Calculated properties

PET-OMat-S (machine-learned potential) gives Mo2Pt4NiSi5 (Pm) (-1% uniaxial strain along [001]) a strain energy per atom of 0.795 meV per atom and an applied uniaxial stress (σ > 0 for tension) of -1.731 GPa.
MACE-MPA-0 (machine-learned potential) gives bismuth ferrite (R3c, No. 161) (+1.5% biaxial strain in the (0001) plane, other dimensions held) (remark: not the ground state) a strain energy per atom of 5.632 meV per atom and an average of the two in-plane principal stresses (tension taken as positive) of 4.411 GPa.
PET-OMat-S (machine-learned potential) predicts that SnGeO4 (Cmmm) (+1% biaxial strain in the (001) plane) has a strain energy per atom of 1.980 meV per atom and an average of the two in-plane principal stresses (tension taken as positive) of 2.765 GPa.
PBEsol predicts that ordered Ta$_{0.5}$Nb$_{0.5}$AsP (Cm, No. 8) (+2% uniaxial strain along [001]) has a strain energy per atom of 4.650 meV per atom and an applied uniaxial stress (σ > 0 for tension) of 4.525 GPa.
PBE predicts that Pb2TeS (P4/mmm) (+1.8% shear strain between [110] and [001]) has a strain energy per atom of 0.484 meV per atom and a stress in shear of 0.275 GPa.
SevenNet-l3i5 (machine-learned potential) predicts that CeAlGe (I41md) (-1.5% uniaxial strain along [100]) has a strain energy per atom of 1.135 meV per atom and an applied uniaxial stress (σ > 0 for tension) of -1.078 GPa.
PBEsol predicts that a sheet of W3MoS8 (-1% uniaxial strain in its plane, at right angles to a shortest lattice vector) has a strain energy per atom of 1.436 meV per atom and a uniaxial stress (tension positive) of -1.485 N/m.
PBEsol gives α-quartz SiO2 (P3221) (+2.4% uniaxial strain along [0001], other dimensions held) a strain energy per atom of 1.644 meV per atom and an applied uniaxial stress (σ > 0 for tension) of 2.035 GPa.